DFT results

HSE06@PBE gives a 2D slab of Sn3ZnO4 (space group Pmm2) (layer count 3) (remark: doubtful) an ionisation energy of 4.18 eV.
HSE06@PBE predicts that a 2D slab of GeSi3H (outermost H replaced by Br) has an ionisation energy of 5.58 eV.